DFT results

Q: What does r2SCAN meta-GGA give for the (2 1 0) surface plane of AlOF (space group Pnma)?
A: The surface energy per unit area is 1.19 J/m^2.

Task: estimate the r2SCAN meta-GGA result for the (31-1) surface of Cd2Sn2Sb3N (space group C2).
Answer: surface energy per unit area 0.41 J/m^2